| crystal | symmetry | functional | volume [Å3/atom] |
|---|---|---|---|
| Y4N2SSe2 | C2/m | PBEsol | 21.6 |